Relaxed structures from a DFT study of the etch step (*O)SiF3 + CH3F(g) → *OCH3 + SiF4(g) (CH3F breaking the last Si-O back bond; once the site has reacted with 1 HF) on α-quartz SiO2(0001) with 9.7 F per nm²

They can include metastable forms, forms that only their symmetry keeps from distorting, and reference structures, such as a clean host or a free molecule. Many lattices were held, and may come from another functional. Learned potentials proposed many of the starting structures, and made any amorphous part.

A slab (1 C, 16 F, 18 H, 70 O and 35 Si atoms), relaxed in r2SCAN+rVV10 with the first 56 atoms held:
140
Lattice="12.8783 0 0 -6.4392 11.153 0 0 0 25" pbc="T T F"
O 4.898 0.035 6
H 0.004 0.703 6.009
O 0.299 1.628 6
H 8.283 2.296 6.009
O 8.578 3.221 6
H 3.683 3.89 6.009
O 3.978 4.815 6
H -0.916 5.483 6.009
O -0.621 6.408 6
H 7.363 7.076 6.009
O 7.658 8.001 6
H 2.764 8.669 6.009
O 3.058 9.595 6
H -1.836 10.263 6.009
H 6.634 0.006 6.192
H 2.035 1.599 6.192
H 10.314 3.192 6.192
H 5.714 4.786 6.192
H 1.115 6.379 6.192
H -3.484 7.972 6.192
H 4.794 9.565 6.192
O 7.541 0.274 6.441
O 2.942 1.867 6.441
O -1.658 3.46 6.441
O 6.621 5.053 6.441
O 2.022 6.647 6.441
O -2.578 8.24 6.441
O 5.701 9.833 6.441
Si 4.106 0.968 7.098
Si -0.493 2.562 7.098
Si 7.786 4.155 7.098
Si 3.187 5.748 7.098
Si -1.413 7.341 7.098
Si 6.866 8.935 7.098
Si 2.267 10.528 7.098
O 9.677 0.513 7.697
O 5.077 2.107 7.697
O 0.478 3.7 7.697
O 8.757 5.293 7.697
O 4.157 6.887 7.697
O -0.442 8.48 7.697
O -5.042 10.073 7.697
O -0.869 1.538 8.291
O 7.41 3.131 8.291
O 2.81 4.724 8.291
O -1.789 6.317 8.291
O 6.49 7.911 8.291
O 1.891 9.504 8.291
O -2.709 11.097 8.291
Si 10.744 0.739 8.89
Si 6.144 2.333 8.89
Si 1.545 3.926 8.89
Si -3.054 5.519 8.89
Si 5.225 7.113 8.89
Si 0.625 8.706 8.89
Si -3.974 10.299 8.89
O 6.705 0.927 9.453
O 2.052 2.526 9.517
O 10.307 4.112 9.503
O 5.71 5.699 9.5
O 1.117 7.296 9.499
O -3.449 8.896 9.488
O 4.81 10.49 9.512
O 10.036 1.576 10.082
O 5.441 3.159 10.088
O 0.818 4.762 10.071
O 9.115 6.374 10.079
O 4.53 7.954 10.087
O -0.085 9.543 10.073
O -4.69 11.132 10.076
Si -0.123 11.053 10.636
Si 1.693 1.469 10.692
Si 9.972 3.066 10.69
Si 5.375 4.655 10.69
Si 0.77 6.251 10.681
Si -3.805 7.872 10.685
Si 4.468 9.445 10.701
O 4.832 0.24 11.147
O 0.212 1.747 11.264
O 8.499 3.316 11.3
O 3.903 4.915 11.298
O -0.689 6.538 11.307
O 7.627 8.229 11.295
O 2.987 9.713 11.284
O 7.348 0.043 11.871
O 2.743 1.603 11.914
O -1.823 3.267 11.873
O 6.457 4.841 11.878
O 1.839 6.414 11.877
O -2.741 8.03 11.892
O 5.527 9.614 11.916
Si 4.106 0.915 12.429
Si -0.531 2.515 12.48
Si 7.756 4.114 12.496
Si 3.136 5.691 12.496
Si -1.444 7.309 12.507
Si 6.823 8.877 12.539
Si 2.227 10.493 12.481
O 9.598 0.477 13.127
O 5.027 2.084 13.073
O 0.443 3.613 13.147
O 8.738 5.231 13.124
O 4.058 6.837 13.147
O -0.537 8.482 13.171
O -5.198 9.926 13.429
H -2.016 10.118 13.45
O -2.576 10.902 13.521
O 11.939 1.452 13.608
O 6.457 7.676 13.551
O 1.854 9.435 13.645
O 7.361 3.094 13.682
O 2.764 4.659 13.671
O -1.811 6.274 13.685
Si 6.149 2.196 14.221
Si 5.232 6.921 14.241
Si 10.736 0.634 14.262
Si 1.599 3.734 14.26
Si -3.003 5.368 14.253
Si 0.659 8.579 14.261
F 6.711 0.771 14.597
F 2.223 2.342 14.624
F 10.46 3.961 14.644
F 1.175 7.14 14.631
F 5.717 5.486 14.669
F 4.812 10.369 14.708
F -3.332 8.739 14.835
Si -4.562 9.731 14.906
F 10.085 1.326 15.506
F 5.536 2.797 15.528
F 4.704 7.636 15.526
F 1.012 4.345 15.579
F 9.266 5.988 15.554
F 0.104 9.226 15.571
F -4.176 11.049 15.639
F 7.27 9.029 15.847
F -0.083 1.381 16.11
C -0.057 1.689 17.474
H 0.899 2.168 17.692
H -0.887 2.366 17.684
H -0.161 0.761 18.037

A slab (1 C, 16 F, 18 H, 70 O and 35 Si atoms), relaxed in r2SCAN+rVV10 with the first 56 atoms held:
140
Lattice="12.8783 0 0 -6.4392 11.153 0 0 0 25" pbc="T T F"
O 4.898 0.035 6
H 0.004 0.703 6.009
O 0.299 1.628 6
H 8.283 2.296 6.009
O 8.578 3.221 6
H 3.683 3.89 6.009
O 3.978 4.815 6
H -0.916 5.483 6.009
O -0.621 6.408 6
H 7.363 7.076 6.009
O 7.658 8.001 6
H 2.764 8.669 6.009
O 3.058 9.595 6
H -1.836 10.263 6.009
H 6.634 0.006 6.192
H 2.035 1.599 6.192
H 10.314 3.192 6.192
H 5.714 4.786 6.192
H 1.115 6.379 6.192
H -3.484 7.972 6.192
H 4.794 9.565 6.192
O 7.541 0.274 6.441
O 2.942 1.867 6.441
O -1.658 3.46 6.441
O 6.621 5.053 6.441
O 2.022 6.647 6.441
O -2.578 8.24 6.441
O 5.701 9.833 6.441
Si 4.106 0.968 7.098
Si -0.493 2.562 7.098
Si 7.786 4.155 7.098
Si 3.187 5.748 7.098
Si -1.413 7.341 7.098
Si 6.866 8.935 7.098
Si 2.267 10.528 7.098
O 9.677 0.513 7.697
O 5.077 2.107 7.697
O 0.478 3.7 7.697
O 8.757 5.293 7.697
O 4.157 6.887 7.697
O -0.442 8.48 7.697
O -5.042 10.073 7.697
O -0.869 1.538 8.291
O 7.41 3.131 8.291
O 2.81 4.724 8.291
O -1.789 6.317 8.291
O 6.49 7.911 8.291
O 1.891 9.504 8.291
O -2.709 11.097 8.291
Si 10.744 0.739 8.89
Si 6.144 2.333 8.89
Si 1.545 3.926 8.89
Si -3.054 5.519 8.89
Si 5.225 7.113 8.89
Si 0.625 8.706 8.89
Si -3.974 10.299 8.89
O 10.349 4.096 9.44
O 6.597 0.922 9.523
O 2.079 2.539 9.532
O 5.713 5.695 9.485
O 1.113 7.299 9.515
O -3.465 8.881 9.454
O 4.81 10.478 9.465
O 10.008 1.553 10.065
O 5.443 3.178 10.092
O 0.791 4.75 10.051
O 9.141 6.355 10.093
O 4.556 7.952 10.101
O -0.088 9.547 10.083
O -4.623 11.149 10.111
Si 9.978 3.061 10.623
Si 1.752 1.488 10.719
Si 5.402 4.679 10.702
Si 0.733 6.232 10.675
Si -3.785 7.866 10.677
Si 4.526 9.458 10.687
Si -0.102 11.024 10.72
O 8.496 3.37 11.163
O 0.293 1.758 11.333
O 3.951 4.961 11.348
O -0.733 6.509 11.273
O 7.629 8.163 11.255
O 3.059 9.702 11.315
O 4.907 0.133 11.464
O -1.838 3.203 11.818
O -2.673 8.106 11.82
O 5.64 9.713 11.824
O 7.458 0.069 11.857
O 2.848 1.663 11.925
O 6.507 4.874 11.868
O 1.781 6.335 11.892
Si 7.873 4.206 12.396
Si 4.218 1.111 12.53
Si -0.536 2.544 12.483
Si 3.085 5.648 12.532
Si -1.409 7.362 12.475
Si 6.83 8.834 12.495
Si 2.318 10.511 12.497
O 8.909 5.276 12.978
O -0.4 8.502 13.033
O 9.695 0.506 13.121
O 5.171 2.266 13.123
O 0.338 3.751 13.096
O 3.823 6.823 13.319
O 6.191 7.655 13.373
O -5.151 9.722 13.489
O 7.592 3.175 13.608
O 2.744 4.508 13.631
O -0.861 1.517 13.677
O -1.736 6.394 13.721
O 1.918 9.499 13.688
O 3.925 0.229 13.961
F -4.163 7.595 14.026
H -2.646 10.381 14.084
Si 6.386 2.35 14.207
Si -2.917 5.414 14.198
Si 0.674 8.65 14.224
Si 10.827 0.628 14.262
Si 1.436 3.84 14.26
Si 5.101 6.962 14.282
F -2.268 3.985 14.431
F 6.867 0.887 14.544
F 4.922 10.354 14.646
F 5.619 5.536 14.71
F 1.169 7.247 14.722
F 1.821 2.394 14.755
Si -4.561 8.984 14.879
F -2.896 9.234 14.949
H 3.989 1.839 15.296
C 4.003 0.762 15.365
F 0.003 9.376 15.444
F 5.892 2.984 15.549
F 0.894 4.614 15.503
F 10.215 1.267 15.552
F 9.369 5.737 15.608
F 4.672 7.733 15.569
H 4.92 0.366 15.789
F -4.79 10.319 15.798
H 3.115 0.396 15.864
F 7.443 8.095 15.884

A slab (1 C, 16 F, 18 H, 70 O and 35 Si atoms), relaxed in r2SCAN+rVV10 with the first 56 atoms held:
140
Lattice="12.8783 0 0 -6.4392 11.153 0 0 0 25" pbc="T T F"
O 4.898 0.035 6
H 0.004 0.703 6.009
O 0.299 1.628 6
H 8.283 2.296 6.009
O 8.578 3.221 6
H 3.683 3.89 6.009
O 3.978 4.815 6
H -0.916 5.483 6.009
O -0.621 6.408 6
H 7.363 7.076 6.009
O 7.658 8.001 6
H 2.764 8.669 6.009
O 3.058 9.595 6
H -1.836 10.263 6.009
H 6.634 0.006 6.192
H 2.035 1.599 6.192
H 10.314 3.192 6.192
H 5.714 4.786 6.192
H 1.115 6.379 6.192
H -3.484 7.972 6.192
H 4.794 9.565 6.192
O 7.541 0.274 6.441
O 2.942 1.867 6.441
O -1.658 3.46 6.441
O 6.621 5.053 6.441
O 2.022 6.647 6.441
O -2.578 8.24 6.441
O 5.701 9.833 6.441
Si 4.106 0.968 7.098
Si -0.493 2.562 7.098
Si 7.786 4.155 7.098
Si 3.187 5.748 7.098
Si -1.413 7.341 7.098
Si 6.866 8.935 7.098
Si 2.267 10.528 7.098
O 9.677 0.513 7.697
O 5.077 2.107 7.697
O 0.478 3.7 7.697
O 8.757 5.293 7.697
O 4.157 6.887 7.697
O -0.442 8.48 7.697
O -5.042 10.073 7.697
O -0.869 1.538 8.291
O 7.41 3.131 8.291
O 2.81 4.724 8.291
O -1.789 6.317 8.291
O 6.49 7.911 8.291
O 1.891 9.504 8.291
O -2.709 11.097 8.291
Si 10.744 0.739 8.89
Si 6.144 2.333 8.89
Si 1.545 3.926 8.89
Si -3.054 5.519 8.89
Si 5.225 7.113 8.89
Si 0.625 8.706 8.89
Si -3.974 10.299 8.89
O 10.35 4.095 9.439
O 6.596 0.921 9.52
O 2.079 2.538 9.531
O 5.709 5.695 9.487
O 1.114 7.299 9.514
O -3.466 8.88 9.453
O 4.813 10.479 9.466
O 10.007 1.553 10.064
O 5.444 3.177 10.094
O 0.792 4.75 10.052
O 9.143 6.354 10.095
O 4.556 7.953 10.101
O -0.087 9.547 10.084
O -4.62 11.148 10.113
Si 9.979 3.061 10.621
Si 1.753 1.488 10.718
Si 5.401 4.677 10.705
Si 0.735 6.232 10.675
Si -3.783 7.866 10.677
Si 4.527 9.458 10.687
Si -0.102 11.025 10.719
O 8.497 3.374 11.162
O 0.293 1.754 11.33
O -0.73 6.511 11.274
O 7.631 8.161 11.257
O 3.061 9.704 11.315
O 3.95 4.953 11.355
O 4.908 0.135 11.464
O -1.838 3.202 11.816
O -2.671 8.108 11.819
O 5.641 9.71 11.826
O 7.46 0.073 11.854
O 2.848 1.668 11.925
O 6.507 4.874 11.869
O 1.784 6.336 11.891
Si 7.874 4.208 12.396
Si 4.219 1.116 12.528
Si -0.534 2.544 12.479
Si 3.085 5.648 12.535
Si -1.407 7.365 12.475
Si 6.833 8.833 12.496
Si 2.32 10.518 12.494
O 8.907 5.28 12.979
O -0.397 8.506 13.032
O 9.698 0.514 13.115
O 5.174 2.271 13.118
O 0.342 3.752 13.085
O 3.829 6.824 13.314
O 6.198 7.656 13.38
O -5.148 9.723 13.488
O 7.596 3.173 13.606
O 2.738 4.517 13.643
O -0.857 1.52 13.676
O -1.735 6.398 13.721
O 1.919 9.511 13.688
O 3.923 0.239 13.961
F -4.154 7.602 14.03
H -2.645 10.391 14.089
Si 6.387 2.351 14.205
Si -2.915 5.417 14.196
Si 0.68 8.654 14.222
Si 10.827 0.635 14.26
Si 1.419 3.861 14.266
Si 5.103 6.962 14.282
F -2.264 3.988 14.426
F 6.86 0.886 14.542
F 5.619 5.536 14.711
F 1.185 7.252 14.711
F 4.917 10.362 14.652
F 1.794 2.426 14.797
Si -4.558 8.991 14.881
F -2.895 9.247 14.954
H 3.988 1.86 15.283
C 3.985 0.783 15.36
F 0.009 9.37 15.447
F 10.212 1.279 15.546
F 5.896 2.986 15.547
F 0.854 4.66 15.482
F 9.372 5.737 15.607
F 4.671 7.732 15.568
H 4.892 0.38 15.802
F -4.795 10.329 15.793
H 3.086 0.433 15.85
F 7.453 8.101 15.892

A slab (1 C, 16 F, 18 H, 70 O and 35 Si atoms), relaxed in r2SCAN+rVV10 with the first 56 atoms held:
140
Lattice="12.8783 0 0 -6.4392 11.153 0 0 0 25" pbc="T T F"
O 4.898 0.035 6
H 0.004 0.703 6.009
O 0.299 1.628 6
H 8.283 2.296 6.009
O 8.578 3.221 6
H 3.683 3.89 6.009
O 3.978 4.815 6
H -0.916 5.483 6.009
O -0.621 6.408 6
H 7.363 7.076 6.009
O 7.658 8.001 6
H 2.764 8.669 6.009
O 3.058 9.595 6
H -1.836 10.263 6.009
H 6.634 0.006 6.192
H 2.035 1.599 6.192
H 10.314 3.192 6.192
H 5.714 4.786 6.192
H 1.115 6.379 6.192
H -3.484 7.972 6.192
H 4.794 9.565 6.192
O 7.541 0.274 6.441
O 2.942 1.867 6.441
O -1.658 3.46 6.441
O 6.621 5.053 6.441
O 2.022 6.647 6.441
O -2.578 8.24 6.441
O 5.701 9.833 6.441
Si 4.106 0.968 7.098
Si -0.493 2.562 7.098
Si 7.786 4.155 7.098
Si 3.187 5.748 7.098
Si -1.413 7.341 7.098
Si 6.866 8.935 7.098
Si 2.267 10.528 7.098
O 9.677 0.513 7.697
O 5.077 2.107 7.697
O 0.478 3.7 7.697
O 8.757 5.293 7.697
O 4.157 6.887 7.697
O -0.442 8.48 7.697
O -5.042 10.073 7.697
O -0.869 1.538 8.291
O 7.41 3.131 8.291
O 2.81 4.724 8.291
O -1.789 6.317 8.291
O 6.49 7.911 8.291
O 1.891 9.504 8.291
O -2.709 11.097 8.291
Si 10.744 0.739 8.89
Si 6.144 2.333 8.89
Si 1.545 3.926 8.89
Si -3.054 5.519 8.89
Si 5.225 7.113 8.89
Si 0.625 8.706 8.89
Si -3.974 10.299 8.89
O 6.641 0.917 9.483
O 2.054 2.525 9.508
O 10.332 4.106 9.474
O 5.728 5.704 9.493
O 1.12 7.293 9.484
O -3.487 8.888 9.502
O 4.796 10.477 9.483
O 10.044 1.576 10.085
O 5.46 3.169 10.095
O 0.839 4.762 10.081
O 9.126 6.355 10.092
O 4.503 7.942 10.073
O -0.076 9.539 10.087
O -4.668 11.145 10.078
Si 1.727 1.476 10.701
Si 10.009 3.075 10.675
Si 5.406 4.668 10.69
Si 0.792 6.257 10.679
Si -3.818 7.852 10.702
Si 4.45 9.437 10.675
Si -0.136 11.038 10.68
O 4.835 0.161 11.284
O 0.254 1.749 11.294
O 8.546 3.361 11.289
O 3.939 4.924 11.307
O -0.674 6.522 11.298
O 7.603 8.117 11.336
O 2.971 9.713 11.263
O -1.78 3.274 11.849
O 7.38 0.085 11.872
O 2.81 1.661 11.891
O 6.499 4.867 11.87
O 1.883 6.454 11.855
O -2.724 8.037 11.882
O 5.509 9.616 11.87
Si 4.116 0.94 12.506
Si -0.479 2.559 12.481
Si 7.809 4.16 12.483
Si 3.2 5.764 12.476
Si -1.404 7.344 12.482
Si 6.87 9.003 12.491
Si 2.265 10.535 12.463
O -5.156 10.254 13.002
O 9.685 0.518 13.054
O 0.495 3.7 13.083
O 8.785 5.271 13.141
O 4.175 6.913 13.051
O -0.422 8.471 13.091
O 5.071 2.081 13.15
H -4.214 10.228 13.252
O -2.669 10.98 13.638
O -0.874 1.557 13.681
O 7.435 3.121 13.66
O 2.812 4.772 13.691
O -1.767 6.338 13.697
O 6.481 7.999 13.714
O 1.903 9.529 13.675
Si 10.793 0.662 14.217
Si 6.24 2.241 14.244
Si 1.596 3.887 14.238
Si -2.909 5.354 14.226
Si 5.277 7.071 14.217
Si 0.712 8.617 14.224
F 10.58 3.933 14.515
F 5.838 5.648 14.599
F 1.289 7.209 14.625
F 4.892 10.401 14.643
F 6.802 0.827 14.656
F 2.162 2.489 14.694
F -3.857 8.402 14.92
C 3.706 0.034 15.061
H 2.661 0.016 15.372
H 4.116 1.002 15.35
F 10.14 1.3 15.49
F 5.66 2.892 15.547
F 0.939 4.537 15.502
F 4.593 7.668 15.493
F 0.079 9.231 15.521
H -2.162 10.393 15.541
F 9.429 5.85 15.616
Si -4.646 8.469 16.278
F -5.483 9.787 16.308
F 7.266 7.258 16.447
F -3.606 8.492 17.44

A slab (1 C, 16 F, 18 H, 70 O and 35 Si atoms), relaxed in r2SCAN+rVV10 with the first 56 atoms held:
140
Lattice="12.8783 0 0 -6.4392 11.153 0 0 0 25" pbc="T T F"
O 4.898 0.035 6
H 0.004 0.703 6.009
O 0.299 1.628 6
H 8.283 2.296 6.009
O 8.578 3.221 6
H 3.683 3.89 6.009
O 3.978 4.815 6
H -0.916 5.483 6.009
O -0.621 6.408 6
H 7.363 7.076 6.009
O 7.658 8.001 6
H 2.764 8.669 6.009
O 3.058 9.595 6
H -1.836 10.263 6.009
H 6.634 0.006 6.192
H 2.035 1.599 6.192
H 10.314 3.192 6.192
H 5.714 4.786 6.192
H 1.115 6.379 6.192
H -3.484 7.972 6.192
H 4.794 9.565 6.192
O 7.541 0.274 6.441
O 2.942 1.867 6.441
O -1.658 3.46 6.441
O 6.621 5.053 6.441
O 2.022 6.647 6.441
O -2.578 8.24 6.441
O 5.701 9.833 6.441
Si 4.106 0.968 7.098
Si -0.493 2.562 7.098
Si 7.786 4.155 7.098
Si 3.187 5.748 7.098
Si -1.413 7.341 7.098
Si 6.866 8.935 7.098
Si 2.267 10.528 7.098
O 9.677 0.513 7.697
O 5.077 2.107 7.697
O 0.478 3.7 7.697
O 8.757 5.293 7.697
O 4.157 6.887 7.697
O -0.442 8.48 7.697
O -5.042 10.073 7.697
O -0.869 1.538 8.291
O 7.41 3.131 8.291
O 2.81 4.724 8.291
O -1.789 6.317 8.291
O 6.49 7.911 8.291
O 1.891 9.504 8.291
O -2.709 11.097 8.291
Si 10.744 0.739 8.89
Si 6.144 2.333 8.89
Si 1.545 3.926 8.89
Si -3.054 5.519 8.89
Si 5.225 7.113 8.89
Si 0.625 8.706 8.89
Si -3.974 10.299 8.89
O 6.634 0.92 9.495
O 2.061 2.524 9.504
O 10.324 4.111 9.494
O 5.733 5.705 9.488
O 1.124 7.296 9.493
O -3.466 8.893 9.493
O 4.791 10.473 9.482
O 10.057 1.578 10.092
O 5.45 3.173 10.084
O 0.847 4.763 10.087
O 9.119 6.367 10.081
O 4.489 7.935 10.068
O -0.083 9.538 10.083
O -4.679 11.144 10.073
Si 1.723 1.476 10.693
Si 10.002 3.074 10.691
Si 5.404 4.668 10.684
Si 0.802 6.258 10.689
Si -3.807 7.864 10.693
Si 4.421 9.43 10.662
Si -0.147 11.032 10.685
O 2.938 9.708 11.234
O 4.821 0.138 11.294
O 0.253 1.773 11.284
O 8.532 3.331 11.302
O 3.938 4.935 11.298
O -0.666 6.517 11.305
O 7.61 8.171 11.301
O 7.364 0.071 11.882
O 2.792 1.647 11.899
O -1.792 3.281 11.876
O 6.497 4.868 11.86
O 1.891 6.45 11.87
O -2.719 8.033 11.877
O 5.462 9.588 11.877
Si 4.13 0.977 12.492
Si -0.485 2.559 12.486
Si 7.806 4.166 12.481
Si 3.203 5.746 12.488
Si -1.402 7.343 12.485
Si 6.839 8.985 12.47
Si 2.251 10.514 12.456
O 9.681 0.486 13.049
O 5.118 2.149 13.019
O -5.109 10.199 12.979
O 0.486 3.667 13.149
O 8.796 5.295 13.074
O 4.18 6.877 13.099
O -0.416 8.477 13.081
O 12 1.502 13.636
O 3.869 0.001 13.743
O 7.428 3.174 13.698
O 2.822 4.725 13.677
O -1.769 6.346 13.702
O 6.497 7.976 13.69
O 1.918 9.495 13.664
H -5.415 10.679 13.759
Si 10.772 0.663 14.22
Si 6.202 2.282 14.206
Si -2.985 5.458 14.24
Si 5.311 7.051 14.233
Si 0.71 8.61 14.222
Si 1.639 3.818 14.261
F 6.749 0.864 14.623
F 2.247 2.416 14.646
F 5.908 5.646 14.627
F 1.257 7.195 14.642
F 10.454 4.054 14.683
F 4.895 10.42 14.689
F -2.793 8.955 15.073
Si -2.965 10.513 15.14
F 10.081 1.333 15.456
F 5.53 2.904 15.476
F 9.237 6.113 15.501
F 4.671 7.654 15.529
F 0.093 9.265 15.505
F -4.46 10.81 15.534
F 1.059 4.464 15.564
F -0.127 1.899 16.285
F -2.071 11.091 16.284
H 11.201 2.379 17.495
C -0.589 2.452 17.485
H -0.269 3.494 17.522
H -0.153 1.884 18.309

A slab (1 C, 16 F, 18 H, 70 O and 35 Si atoms), relaxed in r2SCAN+rVV10 with the first 56 atoms held:
140
Lattice="12.8783 0 0 -6.4392 11.153 0 0 0 25" pbc="T T F"
O 4.898 0.035 6
H 0.004 0.703 6.009
O 0.299 1.628 6
H 8.283 2.296 6.009
O 8.578 3.221 6
H 3.683 3.89 6.009
O 3.978 4.815 6
H -0.916 5.483 6.009
O -0.621 6.408 6
H 7.363 7.076 6.009
O 7.658 8.001 6
H 2.764 8.669 6.009
O 3.058 9.595 6
H -1.836 10.263 6.009
H 6.634 0.006 6.192
H 2.035 1.599 6.192
H 10.314 3.192 6.192
H 5.714 4.786 6.192
H 1.115 6.379 6.192
H -3.484 7.972 6.192
H 4.794 9.565 6.192
O 7.541 0.274 6.441
O 2.942 1.867 6.441
O -1.658 3.46 6.441
O 6.621 5.053 6.441
O 2.022 6.647 6.441
O -2.578 8.24 6.441
O 5.701 9.833 6.441
Si 4.106 0.968 7.098
Si -0.493 2.562 7.098
Si 7.786 4.155 7.098
Si 3.187 5.748 7.098
Si -1.413 7.341 7.098
Si 6.866 8.935 7.098
Si 2.267 10.528 7.098
O 9.677 0.513 7.697
O 5.077 2.107 7.697
O 0.478 3.7 7.697
O 8.757 5.293 7.697
O 4.157 6.887 7.697
O -0.442 8.48 7.697
O -5.042 10.073 7.697
O -0.869 1.538 8.291
O 7.41 3.131 8.291
O 2.81 4.724 8.291
O -1.789 6.317 8.291
O 6.49 7.911 8.291
O 1.891 9.504 8.291
O -2.709 11.097 8.291
Si 10.744 0.739 8.89
Si 6.144 2.333 8.89
Si 1.545 3.926 8.89
Si -3.054 5.519 8.89
Si 5.225 7.113 8.89
Si 0.625 8.706 8.89
Si -3.974 10.299 8.89
O 6.633 0.92 9.494
O 2.049 2.523 9.51
O 10.328 4.111 9.491
O 5.73 5.704 9.489
O 1.125 7.296 9.49
O -3.464 8.893 9.49
O 4.794 10.474 9.479
O 10.054 1.577 10.09
O 5.449 3.172 10.084
O 0.847 4.765 10.086
O 9.123 6.366 10.083
O 4.488 7.935 10.067
O -0.077 9.54 10.086
O -4.68 11.142 10.074
Si 1.723 1.472 10.7
Si 10.004 3.074 10.688
Si 5.402 4.667 10.684
Si 0.803 6.26 10.688
Si -3.802 7.864 10.692
Si 4.428 9.43 10.66
Si -0.14 11.034 10.688
O 2.948 9.714 11.238
O 4.832 0.135 11.305
O 0.255 1.753 11.308
O 8.535 3.34 11.296
O 3.936 4.932 11.301
O -0.662 6.521 11.308
O 7.612 8.166 11.296
O 7.377 0.083 11.878
O 2.804 1.648 11.892
O -1.791 3.274 11.873
O 6.494 4.87 11.86
O 1.895 6.456 11.866
O -2.713 8.039 11.875
O 5.473 9.589 11.87
Si 4.138 0.981 12.497
Si -0.48 2.57 12.492
Si 7.81 4.177 12.475
Si 3.208 5.757 12.486
Si -1.397 7.349 12.487
Si 6.849 8.984 12.466
Si 2.263 10.526 12.456
O 9.7 0.498 13.045
O 5.128 2.157 13.018
O -5.095 10.198 12.965
O 0.497 3.696 13.115
O 8.792 5.314 13.063
O 4.19 6.89 13.085
O -0.41 8.482 13.083
O -0.869 1.556 13.69
O 7.442 3.181 13.692
O 2.828 4.751 13.69
O -1.77 6.352 13.702
O 6.506 7.979 13.689
O 1.923 9.511 13.665
O 3.878 0.017 13.757
H -5.355 10.633 13.788
Si 10.788 0.665 14.218
Si 6.218 2.287 14.198
Si 1.644 3.825 14.238
Si -2.994 5.472 14.237
Si 5.313 7.062 14.229
Si 0.717 8.621 14.224
F 6.764 0.869 14.617
F 2.243 2.408 14.58
F 5.897 5.654 14.631
F 1.271 7.208 14.641
F 4.938 10.419 14.645
F 10.431 4.062 14.674
F -2.78 8.989 15.109
Si -2.966 10.546 15.16
F 10.12 1.296 15.482
F 5.552 2.911 15.473
F 9.224 6.135 15.491
F 4.664 7.672 15.516
F 0.099 9.275 15.506
F -4.477 10.823 15.507
F 1.046 4.411 15.56
F -2.09 11.145 16.306
H 3.652 3.171 17.039
F 2.087 1.923 17.357
C 2.959 2.897 17.837
H 2.374 3.763 18.152
H 3.512 2.48 18.681

A slab (1 C, 16 F, 18 H, 70 O and 35 Si atoms), relaxed in r2SCAN+rVV10 with the first 56 atoms held:
140
Lattice="12.8783 0 0 -6.4392 11.153 0 0 0 25" pbc="T T F"
O 4.898 0.035 6
H 0.004 0.703 6.009
O 0.299 1.628 6
H 8.283 2.296 6.009
O 8.578 3.221 6
H 3.683 3.89 6.009
O 3.978 4.815 6
H -0.916 5.483 6.009
O -0.621 6.408 6
H 7.363 7.076 6.009
O 7.658 8.001 6
H 2.764 8.669 6.009
O 3.058 9.595 6
H -1.836 10.263 6.009
H 6.634 0.006 6.192
H 2.035 1.599 6.192
H 10.314 3.192 6.192
H 5.714 4.786 6.192
H 1.115 6.379 6.192
H -3.484 7.972 6.192
H 4.794 9.565 6.192
O 7.541 0.274 6.441
O 2.942 1.867 6.441
O -1.658 3.46 6.441
O 6.621 5.053 6.441
O 2.022 6.647 6.441
O -2.578 8.24 6.441
O 5.701 9.833 6.441
Si 4.106 0.968 7.098
Si -0.493 2.562 7.098
Si 7.786 4.155 7.098
Si 3.187 5.748 7.098
Si -1.413 7.341 7.098
Si 6.866 8.935 7.098
Si 2.267 10.528 7.098
O 9.677 0.513 7.697
O 5.077 2.107 7.697
O 0.478 3.7 7.697
O 8.757 5.293 7.697
O 4.157 6.887 7.697
O -0.442 8.48 7.697
O -5.042 10.073 7.697
O -0.869 1.538 8.291
O 7.41 3.131 8.291
O 2.81 4.724 8.291
O -1.789 6.317 8.291
O 6.49 7.911 8.291
O 1.891 9.504 8.291
O -2.709 11.097 8.291
Si 10.744 0.739 8.89
Si 6.144 2.333 8.89
Si 1.545 3.926 8.89
Si -3.054 5.519 8.89
Si 5.225 7.113 8.89
Si 0.625 8.706 8.89
Si -3.974 10.299 8.89
O 6.706 0.924 9.441
O 2.04 2.526 9.527
O 10.311 4.113 9.504
O 5.711 5.698 9.496
O 1.119 7.297 9.496
O -3.446 8.897 9.486
O 4.811 10.489 9.509
O 10.029 1.574 10.076
O 5.444 3.158 10.09
O 0.819 4.764 10.069
O 9.115 6.375 10.078
O 4.531 7.952 10.087
O -0.084 9.543 10.075
O -4.689 11.132 10.078
Si -0.121 11.056 10.628
Si 1.686 1.465 10.702
Si 9.967 3.063 10.687
Si 5.376 4.656 10.689
Si 0.774 6.252 10.68
Si -3.803 7.873 10.685
Si 4.468 9.445 10.697
O 4.836 0.249 11.139
O 0.207 1.727 11.288
O 8.492 3.321 11.286
O 3.904 4.916 11.293
O -0.685 6.539 11.305
O 7.631 8.233 11.295
O 2.984 9.711 11.275
O 7.353 0.059 11.859
O 2.741 1.6 11.922
O -1.836 3.247 11.878
O 6.457 4.846 11.877
O 1.845 6.418 11.874
O -2.736 8.029 11.89
O 5.528 9.617 11.91
Si 4.107 0.911 12.427
Si -0.537 2.514 12.493
Si 7.756 4.114 12.49
Si 3.14 5.69 12.493
Si -1.439 7.308 12.506
Si 6.825 8.886 12.535
Si 2.235 10.511 12.466
O 9.624 0.498 13.085
O 5.019 2.076 13.089
O 0.43 3.64 13.122
O 8.741 5.229 13.117
O 4.067 6.831 13.147
O -0.529 8.483 13.164
O -5.196 9.943 13.419
H -2.015 10.094 13.408
O -2.57 10.879 13.502
O 6.462 7.69 13.555
O 1.854 9.47 13.641
O 11.948 1.481 13.662
O 7.363 3.086 13.668
O 2.765 4.651 13.663
O -1.808 6.273 13.682
Si 6.155 2.192 14.223
Si -3.002 5.367 14.248
Si 5.243 6.92 14.237
Si 10.736 0.624 14.253
Si 1.562 3.779 14.258
Si 0.667 8.596 14.25
F 6.72 0.767 14.596
F 10.455 3.958 14.64
F 1.206 7.164 14.614
F 4.776 10.327 14.642
F 2.126 2.377 14.678
F 5.738 5.486 14.659
F -3.339 8.726 14.814
Si -4.543 9.747 14.888
F 10.046 1.267 15.502
F 5.56 2.801 15.534
F 0.955 4.453 15.533
F 9.263 5.989 15.546
F 4.716 7.626 15.528
F 0.103 9.231 15.563
F -4.125 11.053 15.623
F 7.281 9.066 15.841
F -0.235 0.863 16.244
H 5.468 10.44 17.284
C 12.387 0.247 17.477
H 0.464 0.101 17.982
H 11.735 0.903 18.054
